Relaxed structures from a DFT study of the etch step (*N)(*O)2Si(OH) + H2O(g) + H2O(g) → (*O)2Si(OH)2 + *NH + H2O(g) (H2O breaking the Si-N back bond, with a second H2O as the proton's relay) on amorphous Si2N2O with 1.7 NH2, 3.4 OH and 3.4 NH per nm²

They can include metastable forms, forms that only their symmetry keeps from distorting, and reference structures, such as a clean host or a free molecule. Many lattices were held, and may come from another functional. Learned potentials proposed many of the starting structures, and made any amorphous part.

A slab (27 H, 37 N, 21 O and 35 Si atoms), relaxed in r2SCAN+rVV10 with the first 43 atoms held:
120
Lattice="10.922 0 0 0.0679 10.7905 0 0 0 25" pbc="T T F"
H 0.708 9.594 6
H 10.115 7.177 6.79
N 0.896 10.101 6.853
H 7.609 5.787 6.981
H 4.85 7.588 7.139
H 3.106 3.447 7.18
H 0.412 4.178 7.151
H 6.426 8.573 7.28
H 3.903 5.499 7.486
H 7.761 3.693 7.649
O 9.733 1.228 7.785
H 4.053 0.94 7.923
N 7.094 8.241 7.956
Si 10.594 10.637 7.956
N 2.712 3.195 8.079
Si 4.576 6.609 8.206
Si 7.427 6.565 8.23
Si 10.137 7.73 8.165
N 9.49 9.339 8.226
N 7.232 0.273 8.261
Si 1.631 9.395 8.302
H 3.095 9.39 8.338
N 7.762 3.069 8.437
Si 1.142 3.917 8.402
H 6.286 0.528 8.525
Si 8.35 1.501 8.583
N 0.922 7.84 8.628
Si 3.59 1.934 8.909
Si 7.85 9.495 8.861
N 6.018 6.035 9.082
N 8.939 6.819 9.06
N 0.775 10.541 9.269
N 3.588 7.161 9.469
O 0.424 2.97 9.571
N 1.164 5.246 9.554
Si 1.85 6.815 9.665
O 4.874 2.335 9.835
O 2.588 1.441 10.069
Si 8.107 3.356 10.133
N 8.503 1.684 10.305
N 9.365 4.446 10.44
Si 9.002 6.091 10.548
Si 0.161 4.258 10.594
Si 1.468 0.433 10.605
N 7.656 9.644 10.599
Si 6.163 5.458 10.729
N 6.684 3.823 10.953
Si 7.761 0.528 11.239
Si 3.827 7.145 11.184
O 2.464 10.012 11.235
Si 5.559 2.565 11.31
O 10.339 6.611 11.279
N 2.096 7.241 11.347
N 7.524 6.307 11.393
O 4.781 5.852 11.489
N 0.484 1.042 11.908
N 6.254 1.081 11.929
Si 1.807 8.776 12.047
O 4.39 8.332 12.135
N 0.139 9.112 12.073
N 0.442 4.022 12.323
Si 7.965 9.198 12.302
O 4.671 3.334 12.423
Si 10.429 7.638 12.541
N 8.804 10.719 12.508
Si 10.469 10.626 12.668
Si 0.905 2.433 12.88
Si 8.008 6.413 13.036
N 8.836 7.912 12.979
Si 5.904 0.145 13.399
N 2.513 2.261 13.402
N 6.622 9.302 13.368
Si 3.977 8.943 13.64
Si 10.75 5.057 13.718
N 0.356 6.729 13.691
N 2.298 8.68 13.698
N 4.295 10.642 13.694
Si 3.797 3.337 13.777
N 8.969 5.135 13.775
O 0.017 2.177 14.251
O 3.285 4.767 14.335
N 6.868 6.473 14.283
O 10.676 10.497 14.306
Si 3.279 1.077 14.413
O 6.617 0.925 14.626
Si 1.348 7.686 14.749
Si 6.427 8.114 14.692
O 6.557 3.829 14.923
N 4.759 8.203 14.95
N 4.449 2.296 15.014
Si 7.65 5.05 14.968
Si 0.306 0.904 15.22
N 0.628 4.579 15.167
H 4.235 7.445 15.385
H 10.823 9.2 15.375
N 1.997 0.556 15.473
Si 6.305 2.27 15.485
H 0.305 3.73 15.606
Si 2.236 5.068 15.583
N 2.326 6.753 15.777
O 0.447 8.531 15.826
H 2.157 10.395 15.83
O 7.232 8.57 16.042
H 8.178 8.717 15.952
O 7.883 2.185 16.273
H 9.505 1.334 16.52
H 3.591 2.252 16.537
H 8.202 3.067 16.536
N 8.309 5.079 16.547
O 10.453 1.077 16.621
H 9.178 5.588 16.662
H 2.199 7.017 16.748
O 2.664 4.522 17.037
O 5.76 1.931 17.19
H 2.678 1.3 17.317
H 2.688 3.602 17.345
H 7.691 5.277 17.324
H 4.816 1.775 17.54
O 3.325 2.007 17.489
H 6.517 1.668 17.731

A slab (27 H, 37 N, 21 O and 35 Si atoms), relaxed in r2SCAN+rVV10 with the first 43 atoms held:
120
Lattice="10.922 0 0 0.0679 10.7905 0 0 0 25" pbc="T T F"
H 0.708 9.594 6
H 10.115 7.177 6.79
N 0.896 10.101 6.853
H 7.609 5.787 6.981
H 4.85 7.588 7.139
H 3.106 3.447 7.18
H 0.412 4.178 7.151
H 6.426 8.573 7.28
H 3.903 5.499 7.486
H 7.761 3.693 7.649
O 9.733 1.228 7.785
H 4.053 0.94 7.923
N 7.094 8.241 7.956
Si 10.594 10.637 7.956
N 2.712 3.195 8.079
Si 4.576 6.609 8.206
Si 7.427 6.565 8.23
Si 10.137 7.73 8.165
N 9.49 9.339 8.226
N 7.232 0.273 8.261
Si 1.631 9.395 8.302
H 3.095 9.39 8.338
N 7.762 3.069 8.437
Si 1.142 3.917 8.402
H 6.286 0.528 8.525
Si 8.35 1.501 8.583
N 0.922 7.84 8.628
Si 3.59 1.934 8.909
Si 7.85 9.495 8.861
N 6.018 6.035 9.082
N 8.939 6.819 9.06
N 0.775 10.541 9.269
N 3.588 7.161 9.469
O 0.424 2.97 9.571
N 1.164 5.246 9.554
Si 1.85 6.815 9.665
O 4.874 2.335 9.835
O 2.588 1.441 10.069
Si 8.107 3.356 10.133
N 8.503 1.684 10.305
N 9.365 4.446 10.44
Si 9.002 6.091 10.548
Si 0.161 4.258 10.594
Si 1.458 0.44 10.605
N 7.647 9.652 10.607
Si 6.163 5.463 10.73
N 6.686 3.828 10.953
Si 7.763 0.534 11.25
Si 3.836 7.169 11.184
Si 5.567 2.564 11.298
O 10.338 6.608 11.285
N 2.105 7.255 11.347
O 2.457 10.036 11.261
N 7.524 6.309 11.396
O 4.79 5.876 11.496
N 0.422 1.035 11.875
N 6.273 1.108 11.969
O 4.408 8.367 12.125
Si 1.813 8.784 12.059
N 0.142 9.106 12.076
O 4.625 3.346 12.345
N 0.426 4.016 12.32
Si 7.956 9.206 12.317
Si 10.433 7.636 12.548
N 8.797 10.722 12.522
Si 10.46 10.61 12.669
Si 0.84 2.409 12.85
Si 8.01 6.417 13.037
N 8.835 7.917 12.978
N 2.462 2.205 13.271
N 6.638 9.336 13.418
Si 5.947 0.199 13.469
Si 3.671 3.363 13.624
Si 4.011 8.975 13.641
Si 10.765 5.065 13.711
N 0.379 6.733 13.69
N 2.328 8.688 13.704
N 4.332 10.684 13.74
N 8.997 5.154 13.76
O 3.168 4.794 14.16
O 10.929 2.155 14.259
N 6.901 6.472 14.317
O 10.691 10.479 14.304
Si 3.227 1.095 14.379
O 6.689 1.001 14.679
Si 6.443 8.119 14.724
Si 1.389 7.673 14.753
N 4.323 2.38 14.904
N 4.774 8.203 14.945
O 6.744 3.786 14.984
Si 7.744 5.081 15
Si 0.317 0.879 15.23
N 0.609 4.571 15.17
H 4.237 7.452 15.379
H 10.863 9.178 15.403
N 2.009 0.578 15.473
Si 2.241 5.022 15.525
H 0.295 3.705 15.581
Si 6.717 2.281 15.657
H 4.123 2.784 15.814
N 2.354 6.702 15.769
O 0.492 8.506 15.84
H 2.211 10.452 15.896
H 8.192 8.666 16.021
O 7.238 8.561 16.083
O 8.246 2.201 16.342
H 9.61 1.286 16.64
H 8.558 3.096 16.587
N 8.453 5.123 16.559
O 10.552 0.988 16.67
H 9.313 5.653 16.65
H 2.241 6.96 16.744
O 2.837 4.324 16.833
O 5.796 2.139 17.037
H 2.589 1.373 17.262
H 2.762 3.424 17.253
H 7.854 5.305 17.356
H 3.989 1.852 17.706
H 6.383 1.994 17.788
O 3.039 1.963 17.892

A slab (27 H, 37 N, 21 O and 35 Si atoms), relaxed in r2SCAN+rVV10 with the first 43 atoms held:
120
Lattice="10.922 0 0 0.0679 10.7905 0 0 0 25" pbc="T T F"
H 0.708 9.594 6
H 10.115 7.177 6.79
N 0.896 10.101 6.853
H 7.609 5.787 6.981
H 4.85 7.588 7.139
H 3.106 3.447 7.18
H 0.412 4.178 7.151
H 6.426 8.573 7.28
H 3.903 5.499 7.486
H 7.761 3.693 7.649
O 9.733 1.228 7.785
H 4.053 0.94 7.923
N 7.094 8.241 7.956
Si 10.594 10.637 7.956
N 2.712 3.195 8.079
Si 4.576 6.609 8.206
Si 7.427 6.565 8.23
Si 10.137 7.73 8.165
N 9.49 9.339 8.226
N 7.232 0.273 8.261
Si 1.631 9.395 8.302
H 3.095 9.39 8.338
N 7.762 3.069 8.437
Si 1.142 3.917 8.402
H 6.286 0.528 8.525
Si 8.35 1.501 8.583
N 0.922 7.84 8.628
Si 3.59 1.934 8.909
Si 7.85 9.495 8.861
N 6.018 6.035 9.082
N 8.939 6.819 9.06
N 0.775 10.541 9.269
N 3.588 7.161 9.469
O 0.424 2.97 9.571
N 1.164 5.246 9.554
Si 1.85 6.815 9.665
O 4.874 2.335 9.835
O 2.588 1.441 10.069
Si 8.107 3.356 10.133
N 8.503 1.684 10.305
N 9.365 4.446 10.44
Si 9.002 6.091 10.548
Si 0.161 4.258 10.594
Si 1.457 0.441 10.608
N 7.656 9.654 10.614
Si 6.16 5.465 10.728
N 6.686 3.828 10.956
Si 3.831 7.18 11.19
Si 7.766 0.536 11.254
Si 5.56 2.569 11.293
O 10.335 6.609 11.289
N 2.101 7.258 11.347
O 2.448 10.033 11.27
N 7.523 6.308 11.385
O 4.797 5.896 11.499
N 0.432 1.041 11.885
N 6.257 1.1 11.952
Si 1.799 8.782 12.068
N 0.127 9.108 12.078
O 4.384 8.375 12.151
O 4.603 3.377 12.312
N 0.425 4.018 12.321
Si 7.964 9.209 12.324
N 8.797 10.729 12.538
Si 10.422 7.637 12.555
Si 10.467 10.619 12.685
Si 0.839 2.415 12.87
Si 8.001 6.405 13.023
N 8.821 7.908 12.98
N 2.461 2.226 13.318
Si 5.917 0.18 13.438
N 6.635 9.331 13.423
Si 3.683 3.374 13.62
Si 10.759 5.066 13.708
N 0.367 6.732 13.694
N 2.294 8.685 13.721
Si 3.967 8.983 13.668
N 8.988 5.152 13.759
N 4.309 10.686 13.762
O 3.181 4.806 14.163
O 10.896 2.151 14.257
N 6.851 6.431 14.267
O 10.736 10.481 14.312
Si 3.249 1.137 14.429
O 6.641 1.027 14.647
Si 6.424 8.077 14.677
Si 1.361 7.673 14.776
N 4.387 2.415 14.873
O 6.795 3.732 14.98
Si 7.727 5.066 14.986
N 4.766 8.209 14.952
Si 0.331 0.892 15.248
N 0.605 4.567 15.163
Si 6.013 2.35 15.363
H 4.23 7.468 15.404
N 2.014 0.727 15.534
H 0.32 3.676 15.542
Si 2.24 5.013 15.518
H 10.812 9.144 15.45
N 2.338 6.693 15.784
O 0.441 8.464 15.871
O 7.349 8.457 16.002
H 2.267 0.326 16.43
H 7.811 7.682 16.365
N 8.321 5.411 16.55
H 9.328 5.52 16.622
H 9.582 0.676 16.748
O 10.509 0.98 16.671
H 7.765 10.016 16.699
H 2.209 6.945 16.759
O 2.762 4.298 16.859
O 6.172 2.101 16.979
H 2.992 3.359 17.01
O 7.968 0.009 17.24
H 6.781 1.353 17.172
H 7.973 4.871 17.331
H 4.548 1.949 17.704
O 3.59 1.9 17.908
H 8.212 10.437 18.115
H 3.512 2.134 18.838

A slab (27 H, 37 N, 21 O and 35 Si atoms), relaxed in r2SCAN+rVV10 with the first 43 atoms held:
120
Lattice="10.922 0 0 0.0679 10.7905 0 0 0 25" pbc="T T F"
H 0.708 9.594 6
H 10.115 7.177 6.79
N 0.896 10.101 6.853
H 7.609 5.787 6.981
H 4.85 7.588 7.139
H 3.106 3.447 7.18
H 0.412 4.178 7.151
H 6.426 8.573 7.28
H 3.903 5.499 7.486
H 7.761 3.693 7.649
O 9.733 1.228 7.785
H 4.053 0.94 7.923
N 7.094 8.241 7.956
Si 10.594 10.637 7.956
N 2.712 3.195 8.079
Si 4.576 6.609 8.206
Si 7.427 6.565 8.23
Si 10.137 7.73 8.165
N 9.49 9.339 8.226
N 7.232 0.273 8.261
Si 1.631 9.395 8.302
H 3.095 9.39 8.338
N 7.762 3.069 8.437
Si 1.142 3.917 8.402
H 6.286 0.528 8.525
Si 8.35 1.501 8.583
N 0.922 7.84 8.628
Si 3.59 1.934 8.909
Si 7.85 9.495 8.861
N 6.018 6.035 9.082
N 8.939 6.819 9.06
N 0.775 10.541 9.269
N 3.588 7.161 9.469
O 0.424 2.97 9.571
N 1.164 5.246 9.554
Si 1.85 6.815 9.665
O 4.874 2.335 9.835
O 2.588 1.441 10.069
Si 8.107 3.356 10.133
N 8.503 1.684 10.305
N 9.365 4.446 10.44
Si 9.002 6.091 10.548
Si 0.161 4.258 10.594
Si 1.457 0.441 10.608
N 7.653 9.659 10.615
Si 6.162 5.464 10.728
N 6.686 3.827 10.955
Si 3.833 7.172 11.187
Si 7.766 0.539 11.256
Si 5.567 2.564 11.29
O 10.334 6.608 11.294
N 2.103 7.255 11.347
O 2.45 10.031 11.267
N 7.521 6.311 11.384
O 4.793 5.884 11.496
N 0.43 1.041 11.883
N 6.266 1.108 11.965
O 4.402 8.365 12.144
Si 1.797 8.779 12.062
N 0.128 9.108 12.066
O 4.591 3.353 12.298
N 0.417 4.017 12.325
Si 7.957 9.219 12.329
N 8.797 10.735 12.539
Si 10.417 7.643 12.553
Si 10.465 10.614 12.678
Si 0.828 2.413 12.873
Si 7.993 6.422 13.025
N 8.819 7.92 12.975
N 2.443 2.219 13.338
N 6.634 9.348 13.433
Si 5.923 0.198 13.46
Si 3.667 3.367 13.595
Si 3.979 8.995 13.641
Si 10.74 5.078 13.707
N 0.364 6.745 13.699
N 2.308 8.68 13.711
N 4.306 10.696 13.743
N 8.98 5.173 13.756
O 3.163 4.819 14.086
O 10.893 2.142 14.267
N 6.844 6.453 14.269
O 10.731 10.461 14.303
Si 3.244 1.127 14.444
O 6.598 1.044 14.693
Si 6.443 8.099 14.7
O 6.766 3.726 14.807
Si 1.377 7.671 14.772
N 4.349 2.439 14.897
Si 7.696 5.049 14.964
N 4.76 8.239 14.965
Si 0.326 0.87 15.235
N 0.591 4.576 15.155
Si 5.999 2.4 15.381
H 4.24 7.449 15.354
N 2.006 0.684 15.537
H 0.325 3.674 15.523
Si 2.234 5.004 15.45
H 10.798 9.097 15.517
N 2.358 6.67 15.771
O 0.508 8.471 15.9
O 7.307 8.522 16.024
H 2.229 0.009 16.263
H 3.445 3.419 16.31
H 4.643 9.595 16.343
H 7.695 7.78 16.505
N 8.212 5.248 16.565
H 9.543 0.83 16.674
O 10.498 0.95 16.664
O 2.816 4.086 16.663
H 9.183 5.478 16.734
H 2.227 6.914 16.748
O 4.634 10.393 16.916
O 6.227 2.381 16.979
H 5.569 10.549 17.102
H 7.852 4.622 17.274
H 5.428 2.266 17.554
H 3.798 1.047 17.957
H 3.24 2.48 18.177
O 3.994 1.906 18.366

A slab (27 H, 37 N, 21 O and 35 Si atoms), relaxed in r2SCAN+rVV10 with the first 43 atoms held:
120
Lattice="10.922 0 0 0.0679 10.7905 0 0 0 25" pbc="T T F"
H 0.708 9.594 6
H 10.115 7.177 6.79
N 0.896 10.101 6.853
H 7.609 5.787 6.981
H 4.85 7.588 7.139
H 3.106 3.447 7.18
H 0.412 4.178 7.151
H 6.426 8.573 7.28
H 3.903 5.499 7.486
H 7.761 3.693 7.649
O 9.733 1.228 7.785
H 4.053 0.94 7.923
N 7.094 8.241 7.956
Si 10.594 10.637 7.956
N 2.712 3.195 8.079
Si 4.576 6.609 8.206
Si 7.427 6.565 8.23
Si 10.137 7.73 8.165
N 9.49 9.339 8.226
N 7.232 0.273 8.261
Si 1.631 9.395 8.302
H 3.095 9.39 8.338
N 7.762 3.069 8.437
Si 1.142 3.917 8.402
H 6.286 0.528 8.525
Si 8.35 1.501 8.583
N 0.922 7.84 8.628
Si 3.59 1.934 8.909
Si 7.85 9.495 8.861
N 6.018 6.035 9.082
N 8.939 6.819 9.06
N 0.775 10.541 9.269
N 3.588 7.161 9.469
O 0.424 2.97 9.571
N 1.164 5.246 9.554
Si 1.85 6.815 9.665
O 4.874 2.335 9.835
O 2.588 1.441 10.069
Si 8.107 3.356 10.133
N 8.503 1.684 10.305
N 9.365 4.446 10.44
Si 9.002 6.091 10.548
Si 0.161 4.258 10.594
Si 1.458 0.439 10.608
N 7.658 9.657 10.611
Si 6.165 5.466 10.731
N 6.687 3.829 10.955
Si 3.832 7.169 11.188
Si 7.766 0.538 11.256
Si 5.568 2.564 11.289
O 10.333 6.618 11.288
N 2.102 7.256 11.346
O 2.451 10.031 11.269
N 7.524 6.314 11.394
O 4.794 5.883 11.497
N 0.429 1.038 11.885
N 6.265 1.105 11.961
O 4.399 8.359 12.147
Si 1.803 8.779 12.067
N 0.135 9.11 12.088
O 4.584 3.353 12.29
N 0.422 4.019 12.318
Si 7.959 9.211 12.319
N 8.796 10.729 12.539
Si 10.426 7.639 12.557
Si 10.464 10.618 12.687
Si 0.829 2.417 12.865
Si 8.005 6.422 13.038
N 8.829 7.924 12.99
N 2.442 2.214 13.332
N 6.627 9.332 13.41
Si 5.921 0.185 13.451
Si 3.666 3.362 13.591
Si 3.982 8.985 13.648
Si 10.743 5.067 13.711
N 0.375 6.73 13.691
N 2.313 8.672 13.716
N 4.305 10.686 13.742
N 8.987 5.168 13.756
O 3.169 4.815 14.09
O 10.881 2.158 14.25
N 6.878 6.464 14.303
O 10.713 10.487 14.324
Si 3.243 1.122 14.437
O 6.598 1.022 14.688
O 6.756 3.703 14.707
Si 6.44 8.103 14.706
Si 1.382 7.655 14.769
N 4.351 2.427 14.887
Si 7.697 5.009 14.959
N 4.762 8.231 14.976
N 0.608 4.564 15.147
Si 0.324 0.91 15.238
Si 6.007 2.398 15.343
H 4.244 7.437 15.359
H 10.905 9.188 15.416
N 2.001 0.69 15.532
Si 2.241 4.994 15.456
H 0.275 3.731 15.608
N 2.357 6.663 15.777
O 0.485 8.48 15.858
O 7.208 8.587 16.071
H 8.17 8.566 16.063
H 2.22 0.03 16.272
H 3.45 3.412 16.32
H 4.621 9.6 16.351
N 8.2 4.963 16.557
O 10.51 1.018 16.672
H 9.549 1.074 16.684
O 2.829 4.084 16.672
H 2.236 6.912 16.754
O 6.264 2.427 16.939
O 4.635 10.401 16.918
H 8.843 5.616 16.974
H 5.576 10.517 17.104
H 7.72 4.375 17.223
H 5.476 2.296 17.527
H 3.85 1.068 17.952
H 3.304 2.503 18.202
O 4.061 1.925 18.359

A slab (27 H, 37 N, 21 O and 35 Si atoms), relaxed in r2SCAN+rVV10 with the first 43 atoms held:
120
Lattice="10.922 0 0 0.0679 10.7905 0 0 0 25" pbc="T T F"
H 0.708 9.594 6
H 10.115 7.177 6.79
N 0.896 10.101 6.853
H 7.609 5.787 6.981
H 4.85 7.588 7.139
H 3.106 3.447 7.18
H 0.412 4.178 7.151
H 6.426 8.573 7.28
H 3.903 5.499 7.486
H 7.761 3.693 7.649
O 9.733 1.228 7.785
H 4.053 0.94 7.923
N 7.094 8.241 7.956
Si 10.594 10.637 7.956
N 2.712 3.195 8.079
Si 4.576 6.609 8.206
Si 7.427 6.565 8.23
Si 10.137 7.73 8.165
N 9.49 9.339 8.226
N 7.232 0.273 8.261
Si 1.631 9.395 8.302
H 3.095 9.39 8.338
N 7.762 3.069 8.437
Si 1.142 3.917 8.402
H 6.286 0.528 8.525
Si 8.35 1.501 8.583
N 0.922 7.84 8.628
Si 3.59 1.934 8.909
Si 7.85 9.495 8.861
N 6.018 6.035 9.082
N 8.939 6.819 9.06
N 0.775 10.541 9.269
N 3.588 7.161 9.469
O 0.424 2.97 9.571
N 1.164 5.246 9.554
Si 1.85 6.815 9.665
O 4.874 2.335 9.835
O 2.588 1.441 10.069
Si 8.107 3.356 10.133
N 8.503 1.684 10.305
N 9.365 4.446 10.44
Si 9.002 6.091 10.548
Si 0.161 4.258 10.594
Si 1.459 0.44 10.606
N 7.648 9.662 10.613
Si 6.164 5.467 10.73
N 6.686 3.829 10.955
Si 3.834 7.173 11.185
Si 7.76 0.542 11.258
Si 5.559 2.573 11.294
O 10.339 6.602 11.291
N 2.102 7.253 11.347
O 2.455 10.035 11.264
N 7.524 6.314 11.387
O 4.797 5.891 11.499
N 0.433 1.042 11.885
N 6.264 1.117 11.981
N 0.134 9.108 12.049
O 4.39 8.372 12.132
Si 1.806 8.782 12.058
O 4.567 3.385 12.274
N 0.421 4.018 12.327
Si 7.954 9.214 12.326
Si 10.426 7.646 12.543
N 8.796 10.733 12.536
Si 10.464 10.609 12.666
Si 0.837 2.414 12.871
Si 8.007 6.431 13.027
N 8.831 7.924 12.97
N 2.452 2.231 13.336
N 6.633 9.322 13.427
Si 5.928 0.165 13.459
Si 3.689 3.366 13.608
Si 10.745 5.087 13.706
N 8.991 5.17 13.748
N 0.362 6.752 13.702
N 2.303 8.685 13.709
Si 3.983 8.967 13.65
N 4.314 10.668 13.74
O 3.212 4.8 14.176
O 10.92 2.129 14.28
N 6.865 6.456 14.279
O 10.732 10.446 14.29
Si 3.267 1.118 14.399
O 6.824 3.68 14.631
O 6.628 0.974 14.717
Si 6.432 8.091 14.737
N 4.415 2.385 14.822
Si 1.371 7.683 14.77
Si 7.677 5.043 14.926
N 4.754 8.195 14.942
Si 0.353 0.835 15.22
N 0.598 4.562 15.151
Si 6.052 2.394 15.265
H 0.38 3.61 15.413
H 4.223 7.452 15.393
N 2.04 0.645 15.509
Si 2.228 5.014 15.482
H 10.728 9.033 15.56
N 2.339 6.683 15.778
O 0.522 8.49 15.912
O 7.298 8.397 16.074
H 2.298 10.626 16.096
N 7.992 5.122 16.606
H 6.959 9.132 16.645
H 9.599 0.678 16.674
O 10.532 0.915 16.658
O 2.79 4.121 16.73
H 2.196 6.943 16.749
O 6.34 2.445 16.887
H 8.846 4.678 16.925
H 7.979 6.076 16.961
H 6.721 3.294 17.171
H 3.195 1.428 17.273
H 6.629 0.47 17.439
H 2.246 4.072 17.52
H 4.584 1.846 17.733
O 6.371 10.375 17.655
H 5.416 10.53 17.749
O 3.913 1.159 17.863

A slab (27 H, 37 N, 21 O and 35 Si atoms), relaxed in r2SCAN+rVV10 with the first 43 atoms held:
120
Lattice="10.922 0 0 0.0679 10.7905 0 0 0 25" pbc="T T F"
H 0.708 9.594 6
H 10.115 7.177 6.79
N 0.896 10.101 6.853
H 7.609 5.787 6.981
H 4.85 7.588 7.139
H 3.106 3.447 7.18
H 0.412 4.178 7.151
H 6.426 8.573 7.28
H 3.903 5.499 7.486
H 7.761 3.693 7.649
O 9.733 1.228 7.785
H 4.053 0.94 7.923
N 7.094 8.241 7.956
Si 10.594 10.637 7.956
N 2.712 3.195 8.079
Si 4.576 6.609 8.206
Si 7.427 6.565 8.23
Si 10.137 7.73 8.165
N 9.49 9.339 8.226
N 7.232 0.273 8.261
Si 1.631 9.395 8.302
H 3.095 9.39 8.338
N 7.762 3.069 8.437
Si 1.142 3.917 8.402
H 6.286 0.528 8.525
Si 8.35 1.501 8.583
N 0.922 7.84 8.628
Si 3.59 1.934 8.909
Si 7.85 9.495 8.861
N 6.018 6.035 9.082
N 8.939 6.819 9.06
N 0.775 10.541 9.269
N 3.588 7.161 9.469
O 0.424 2.97 9.571
N 1.164 5.246 9.554
Si 1.85 6.815 9.665
O 4.874 2.335 9.835
O 2.588 1.441 10.069
Si 8.107 3.356 10.133
N 8.503 1.684 10.305
N 9.365 4.446 10.44
Si 9.002 6.091 10.548
Si 0.161 4.258 10.594
Si 1.456 0.441 10.611
N 7.66 9.652 10.618
Si 6.158 5.462 10.725
N 6.686 3.827 10.955
Si 3.831 7.176 11.191
Si 7.77 0.533 11.251
Si 5.564 2.565 11.289
O 10.329 6.614 11.294
N 2.1 7.259 11.347
O 2.444 10.027 11.266
N 7.52 6.308 11.376
O 4.791 5.886 11.495
N 0.433 1.041 11.89
N 6.258 1.095 11.939
Si 1.79 8.78 12.067
N 0.12 9.111 12.087
O 4.396 8.364 12.158
O 4.613 3.356 12.322
N 0.42 4.019 12.322
Si 7.964 9.214 12.333
N 8.794 10.735 12.545
Si 10.414 7.64 12.563
Si 10.466 10.624 12.7
Si 0.836 2.415 12.879
Si 7.989 6.405 13.015
N 8.812 7.908 12.986
N 2.455 2.225 13.333
Si 5.9 0.186 13.418
N 6.642 9.344 13.448
Si 3.671 3.373 13.612
Si 10.748 5.068 13.709
N 0.362 6.736 13.697
N 2.295 8.685 13.718
Si 3.961 8.999 13.656
N 4.297 10.701 13.73
N 8.974 5.16 13.762
O 3.173 4.823 14.114
N 6.815 6.424 14.233
O 10.886 2.157 14.259
O 10.714 10.49 14.327
Si 3.241 1.131 14.461
O 6.612 1.067 14.624
Si 6.419 8.062 14.682
Si 1.359 7.677 14.78
N 4.355 2.441 14.909
O 6.768 3.744 14.96
Si 7.7 5.074 14.977
N 4.759 8.248 14.97
N 0.6 4.577 15.16
Si 0.317 0.904 15.267
Si 5.983 2.379 15.39
H 4.217 7.497 15.405
N 1.994 0.72 15.533
H 0.332 3.685 15.549
Si 2.241 5.021 15.476
H 10.812 9.149 15.473
H 7.757 0.306 15.791
N 2.346 6.693 15.779
O 0.451 8.468 15.877
O 7.311 8.354 16.043
H 2.268 0.198 16.36
H 7.724 7.543 16.398
H 4.733 9.76 16.435
H 3.31 3.393 16.541
N 8.265 5.448 16.544
H 9.269 5.559 16.643
O 8.038 0.079 16.701
O 10.514 1.008 16.687
O 2.799 4.189 16.749
H 7.924 9.907 16.728
H 9.602 0.636 16.774
H 2.221 6.939 16.757
O 4.359 10.558 16.845
O 6.168 2.141 16.99
H 5.02 0.27 17.228
H 6.878 1.514 17.22
H 7.89 4.943 17.336

A slab (25 H, 37 N, 20 O and 35 Si atoms), relaxed in r2SCAN+rVV10 with the first 43 atoms held:
117
Lattice="10.922 0 0 0.0679 10.7905 0 0 0 25" pbc="T T F"
H 0.708 9.594 6
H 10.115 7.177 6.79
N 0.896 10.101 6.853
H 7.609 5.787 6.981
H 4.85 7.588 7.139
H 3.106 3.447 7.18
H 0.412 4.178 7.151
H 6.426 8.573 7.28
H 3.903 5.499 7.486
H 7.761 3.693 7.649
O 9.733 1.228 7.785
H 4.053 0.94 7.923
N 7.094 8.241 7.956
Si 10.594 10.637 7.956
N 2.712 3.195 8.079
Si 4.576 6.609 8.206
Si 7.427 6.565 8.23
Si 10.137 7.73 8.165
N 9.49 9.339 8.226
N 7.232 0.273 8.261
Si 1.631 9.395 8.302
H 3.095 9.39 8.338
N 7.762 3.069 8.437
Si 1.142 3.917 8.402
H 6.286 0.528 8.525
Si 8.35 1.501 8.583
N 0.922 7.84 8.628
Si 3.59 1.934 8.909
Si 7.85 9.495 8.861
N 6.018 6.035 9.082
N 8.939 6.819 9.06
N 0.775 10.541 9.269
N 3.588 7.161 9.469
O 0.424 2.97 9.571
N 1.164 5.246 9.554
Si 1.85 6.815 9.665
O 4.874 2.335 9.835
O 2.588 1.441 10.069
Si 8.107 3.356 10.133
N 8.503 1.684 10.305
N 9.365 4.446 10.44
Si 9.002 6.091 10.548
Si 0.161 4.258 10.594
Si 1.459 0.439 10.608
N 7.654 9.65 10.609
Si 6.159 5.458 10.725
N 6.684 3.825 10.953
Si 7.762 0.53 11.235
Si 3.836 7.163 11.187
Si 5.563 2.565 11.302
O 10.341 6.594 11.291
N 2.106 7.25 11.346
O 2.459 10.033 11.263
N 7.519 6.306 11.381
O 4.784 5.862 11.49
N 0.425 1.031 11.887
N 6.267 1.098 11.933
N 0.139 9.102 12.047
O 4.415 8.355 12.132
Si 1.811 8.778 12.057
N 0.405 3.998 12.335
Si 7.96 9.223 12.326
O 4.662 3.325 12.403
Si 10.428 7.642 12.541
N 8.797 10.742 12.52
Si 10.46 10.598 12.664
Si 0.848 2.393 12.876
Si 7.993 6.43 13.017
N 8.828 7.922 12.954
N 2.468 2.188 13.272
Si 5.934 0.216 13.431
N 6.648 9.367 13.434
Si 4.007 8.979 13.642
Si 3.667 3.351 13.659
Si 10.754 5.086 13.703
N 0.374 6.75 13.692
N 2.326 8.679 13.7
N 4.34 10.687 13.727
N 8.993 5.189 13.764
O 3.151 4.812 14.113
O 0.045 2.079 14.318
N 6.865 6.49 14.275
O 10.673 10.423 14.291
Si 3.217 1.069 14.391
O 6.637 1.114 14.602
Si 6.455 8.138 14.72
Si 1.387 7.681 14.762
H 9.345 2.307 14.968
N 4.124 2.4 15.005
O 6.827 3.833 15.014
Si 7.761 5.181 15.027
N 4.781 8.236 14.954
N 0.591 4.581 15.154
Si 0.381 0.74 15.255
N 2.039 0.466 15.438
H 4.261 7.479 15.396
Si 7.153 2.319 15.526
Si 2.231 5.026 15.48
H 0.314 3.704 15.571
H 10.72 9.025 15.551
O 8.755 2.253 15.745
H 4.83 2.446 15.719
N 2.36 6.694 15.773
O 0.51 8.469 15.897
O 7.354 8.535 16.023
H 2.327 10.482 16.053
H 7.793 7.78 16.444
H 3.142 3.347 16.535
N 8.361 5.56 16.576
O 10.679 0.79 16.736
H 9.366 5.67 16.65
H 2.215 6.938 16.748
H 9.782 1.161 16.756
O 2.752 4.203 16.775
O 6.438 2.212 16.99
H 6.37 1.332 17.372
H 8.005 5.065 17.383
